First-principles data

compound & symmetry & case & theory & remark & result \\
\hline
LuPdIn & #157 & - & r2SCAN+SOC & - & DOS within ~0.4 eV of E_F 0.542 states/eV per atom \\
TiPdGe & #189 & - & PBEsol & - & DOS within ~0.4 eV of E_F 0.642 states/eV per atom \\
Ni2PAs & P3m1 & neutral P vacancy, 36-atom cell & PBEsol & - & DOS within ~0.4 eV of E_F 0.479 states/eV per atom \\
ordered Pt5InAs0.5P0.5 & #47 & Ga_Pt center (site 5 of 5), 5% Ga doping & LDA & - & DOS within ~0.4 eV of E_F 0.304 states/eV per atom \\
NbWMoC3 & #156 & B_C center (next to 3 Mo and 3 Nb), substituted fraction x = 1/12 & rev-vdW-DF2 & - & DOS within ~0.4 eV of E_F 0.436 states/eV per atom \\
ZrTiNO & #160 & neutral Ti_Zr center, periodic cell with 28 atoms & PBEsol & - & DOS within ~0.4 eV of E_F 0.414 states/eV per atom \\
Ba2Ca2Li3MgZn4 & #6 & - & PBE & - & DOS within ~0.4 eV of E_F 0.671 states/eV per atom; E_mix (ref. BaCaMg2Zn2 and BaCaLi2Zn2, both Amm2) -2.277 meV per atom \\
C15 ZrV2 & Fd-3m & neutral V-on-Zr antisite, 24-atom cell & r2SCAN+rVV10 & - & DOS within ~0.4 eV of E_F 1.802 states/eV per atom \\
HfWV2O8 & #47 & - & LDA & - & DOS within ~0.4 eV of E_F 0.517 states/eV per atom; spin polarisation in the vicinity of the Fermi level 67.78 %; maximum site-projected spin moment 1.561 μB \\
Cu3AsSe4 & #121 & Hg_Cu center (site 1 of 2), substituted fraction x = 1/12 & WC & - & DOS within ~0.4 eV of E_F 0.397 states/eV per atom \\
Pt2CoNiGa3Al3 & #6 & - & r2SCAN & - & DOS within ~0.4 eV of E_F 0.327 states/eV per atom \\
Nb3CP2 & R32 & As substituting for P, 1 in 8 & r2SCAN & doubtful & DOS within ~0.4 eV of E_F 0.584 states/eV per atom \\
ThCoAu & #194 & - & LDA & - & DOS within ~0.4 eV of E_F 1.220 states/eV per atom; spin polarisation in the vicinity of the Fermi level -23.40 %; maximum site-projected spin moment 0.781 μB \\
Y3ScCu4 & #229 & neutral V_Sc center, periodic cell with 32 atoms & PBE & - & DOS within ~0.4 eV of E_F 0.771 states/eV per atom \\
ZrAlN2 & #164 & - & PBE & - & DOS within ~0.4 eV of E_F 0.246 states/eV per atom \\
lithium iron nitride & #15 & neutral V_Fe center, periodic cell with 24 atoms & vdW-DF-cx & - & DOS within ~0.4 eV of E_F 0.339 states/eV per atom; spin polarisation in the vicinity of the Fermi level 9.25 %; M_tot per cell 5.468 μB; maximum site-projected spin moment 1.405 μB \\
Ta2VC3 & #139 & - & TPSS & - & DOS within ~0.4 eV of E_F 0.426 states/eV per atom \\
Cu & Fm-3m & neutral H interstitial, 27-atom cell & PBE & - & DOS within ~0.4 eV of E_F 0.287 states/eV per atom \\
Ti2HfCN2 & #156 & neutral V_Hf center, periodic cell with 24 atoms & PW91 & - & DOS within ~0.4 eV of E_F 0.262 states/eV per atom \\
iron triantimonide skutterudite & - & neutral V_Fe center, periodic cell with 32 atoms & PBE & - & DOS within ~0.4 eV of E_F 0.719 states/eV per atom; spin polarisation in the vicinity of the Fermi level -44.59 %; M_tot per cell 4.846 μB; maximum site-projected spin moment 1.010 μB \\
Cd6SnSb & #123 & - & PBEsol & doubtful & DOS within ~0.4 eV of E_F 0.314 states/eV per atom \\
PtCuAl4 & #97 & - & RPBE & - & DOS within ~0.4 eV of E_F 0.373 states/eV per atom \\
ordered W0.5Mo0.5AsI & - & 2D form & revPBE & - & DOS within ~0.4 eV of E_F 0.451 states/eV per atom \\
TaNb2C3 & #164 & neutral Nb_Ta center, periodic cell with 24 atoms & PBE & - & DOS within ~0.4 eV of E_F 0.353 states/eV per atom \\